grain-boundary diffusion of Cu in the fcc Al Σ5 (001) twist boundary; DFT-r2SCAN (remark: this method missed its lab check); Cu interstitial(cy) migration barrier along [310] 0.64 eV